crystal	symmetry	system	theory	result
orthorhombic copper indium silicide Cu6InSi	No. 25	neutral vacant copper site (site 1 of 4), 32-atom cell	HSE06	density of states within about 0.4 eV of the Fermi energy 0.245 states/eV per atom
rhombohedral intermetallic Ba8AuAg3	No. 166	neutral vacant barium site (next to 3 Ag), 24-atom cell	vdW-DF-cx	density of states within about 0.4 eV of the Fermi energy 1.125 states/eV per atom
monoclinic cobalt titanium germanide Co2Ti3Ge4	No. 12	-	PBEsol	density of states within about 0.4 eV of the Fermi energy 0.711 states/eV per atom
tetragonal rhodium nickel platinum germanide Rh2NiPtGe2	No. 115	-	optB86b-vdW	density of states within about 0.4 eV of the Fermi energy 0.451 states/eV per atom; mixing energy relative to RhPtGe and RhNiGe in the F-43m structure 11.23 meV/atom
CsCl-type PdIn	-	vanadium replacing indium, 1 in 16	r²SCAN	density of states within about 0.4 eV of the Fermi energy 0.400 states/eV per atom; electron spin polarization in an energy window around E_F 13.79 %; largest atomic spin magnetic moment 2.664 μ_B
RhCuSe4	P2/m	Fe substituting for Cu, 1 in 4	r2SCAN+rVV10	density of states within about 0.4 eV of the Fermi energy 0.239 states/eV per atom; electron spin polarization in an energy window around E_F -10.31 %; total magnetization of the cell 2.941 μ_B; largest atomic spin magnetic moment 2.973 μ_B
tetragonal intermetallic BaCa2Au2	No. 139	cadmium replacing gold, 1 in 10	r²SCAN	density of states within about 0.4 eV of the Fermi energy 0.763 states/eV per atom
MnP-type WP	Pnma	Ag substituting for W, 1 in 16	PBEsol	density of states within about 0.4 eV of the Fermi energy 0.470 states/eV per atom
orthorhombic intermetallic InBi	No. 64	neutral bismuth-on-indium antisite, 32-atom cell	HSE06	density of states within about 0.4 eV of the Fermi energy 0.488 states/eV per atom
rhombohedral intermetallic CoCu6Al	No. 166	manganese replacing cobalt, 1 in 4	PBEsol	density of states within about 0.4 eV of the Fermi energy 0.574 states/eV per atom; electron spin polarization in an energy window around E_F -39.60 %; total magnetization of the cell 7.987 μ_B; largest atomic spin magnetic moment 3.553 μ_B
hexagonal intermetallic La3IrPd2Sn3	No. 189	neutral lanthanum interstitial, 27-atom cell	r2SCAN+SOC	density of states within about 0.4 eV of the Fermi energy 0.438 states/eV per atom
cubic intermetallic RhCuAl2	No. 225	-	PBEsol	density of states within about 0.4 eV of the Fermi energy 0.372 states/eV per atom